Simulation summary

According to DFT (r2SCAN), Mg₂PI in R3̄m, rhombohedral has an ε_elec from r2SCAN of 6.41.
According to DFT (r2SCAN), pyrargyrite (Ag₃SbS₃) in R3c, rhombohedral has a G-modulus of 7 GPa and a modulus of elasticity of 19 GPa.
According to r2SCAN+U, NbVOF₅ in I4mm, tetragonal has a total magnetic moment per atom of 0.00 μB per atom.
According to DFT (r2SCAN), Lu₂CTe in P6₃/mmc, hexagonal has a ΔE_f of -1.06 eV atom⁻¹.
According to DFT (PBE), D022 TaNi3 in I4/mmm has a total magnetic moment per atom of 0.00 μB per atom.
According to r2SCAN+U+rVV10, TiMoBr2Cl4 in C2 has a total magnetic moment per atom of 0.00 μB per atom.
According to DFT (r2SCAN), Na₃Ni₂CoO₆ in C2/m, monoclinic has an atomic volume of 9.6 Å³ per atom.
At the r2SCAN+rVV10 level, HgMn₄Te₄ in I4/mmm, tetragonal shows a calculated energy band gap of 1.14 eV.
At the r2SCAN+U level, FePdCl₄ in C2/c, monoclinic shows a calculated minimum direct energy gap of 1.29 eV.
At the DFT (r2SCAN) level, ZrRu3C in Pm-3m shows a G-modulus of 167 GPa and a modulus of elasticity of 417 GPa.
According to DFT (r2SCAN), CoSbSe in P2/m, monoclinic (remark: the magnetic order is undecided) has a largest local moment of 0.29 Bohr magnetons, a magnetic polarization J of 0.04 T, an absolute DOS spin polarization at E_F of 14 % and a lowest energy among non-FM spin configurations, referenced to FM of 4 meV per magnetic atom.
At the DFT (r2SCAN) level, ThMnCo₄ in P6̄m2, hexagonal shows a ΔE_f of -0.09 eV atom⁻¹.
According to r2SCAN+rVV10, CaAs in P6̄2m, hexagonal has a bulk modulus of 52 GPa.
According to r2SCAN+rVV10, Zr₂MoO₆ in P1̄, triclinic has a total magnetic moment per atom of 0.00 μB per atom.
At the diffusion Monte Carlo on cohesion (with LDA's fixed nodes, against r2SCAN+rVV10) level, Y4C3 in I-43d shows a ΔE_coh (DMC − DFT) of -0.04 eV atom⁻¹.
According to DFT (r2SCAN), Zr₅Pt₃ in P6₃/mcm, hexagonal has a ΔE_f of -0.90 eV atom⁻¹.
At the r2SCAN+U level, RhBO3 in R-3c shows a total magnetic moment per atom of 0.00 μB per atom.
At the DFT (r2SCAN) level, NaOH in I41md shows a bulk modulus of 45 GPa.
According to hybrid DFT (HSE06), Ba₂MgBiSb in Cmc2₁, orthorhombic has an atomic volume of 39.4 Å³ per atom.
At the DFT (r2SCAN) level, CuMnTeO₆ in C2, monoclinic shows a total magnetic moment per atom of 0.22 μB per atom.
At the r2SCAN+U level, NaCdMoF₆ in P312, trigonal shows a calculated minimum direct energy gap of 3.26 eV.
According to HSEsol, RbMgSb in P6̄m2, hexagonal has an atomic volume of 37.1 Å³ per atom.
According to DFT (r2SCAN), NiAsP in Pmn2₁, orthorhombic has a ΔE_f of -0.34 eV atom⁻¹.
At the DFT (r2SCAN) level, Na₂PbHfF₈ in I4̄, tetragonal shows a total magnetic moment per atom of 0.00 μB per atom.